DFT results

* LaY2N3 [C2/m], holes: HSE06 with spin–orbit coupling 300 K Seebeck coefficient when doped to 1e+18 carriers per cubic centimeter 540 μV/K, 300 K Seebeck coefficient when doped to 1e+19 carriers per cubic centimeter 347 μV/K, 300 K Seebeck coefficient when doped to 1e+20 carriers per cubic centimeter 191 μV/K, 300 K Seebeck coefficient when doped to 1e+21 carriers per cubic centimeter 80 μV/K
* CoRh2TiO6 [R3]: r2SCAN+U and HSE06 (remark: signs depend on the cell's orientation) piezoelectric matrix element d11 (strain-charge form) 2.7 pC/N, piezoelectric matrix element d14 (strain-charge form) 2.8 pC/N, piezoelectric matrix element d15 (strain-charge form) -11.8 pC/N, piezoelectric matrix element d22 (strain-charge form) 1.4 pC/N, piezoelectric matrix element d31 (strain-charge form) -2.5 pC/N, piezoelectric matrix element d33 (strain-charge form) 2.2 pC/N
* Ba2MgBi2 [Cmc21]: r2SCAN and r2SCAN+rVV10 maximum polar LO phonon wavenumber 229 cm⁻¹
* CaIn2O4 [Pnma], holes: HSE06 with spin–orbit coupling 600 K Seebeck coefficient when doped to 1e+18 carriers per cubic centimeter 833 μV/K, 600 K Seebeck coefficient when doped to 1e+19 carriers per cubic centimeter 634 μV/K, 600 K Seebeck coefficient when doped to 1e+20 carriers per cubic centimeter 436 μV/K, 600 K Seebeck coefficient when doped to 1e+21 carriers per cubic centimeter 239 μV/K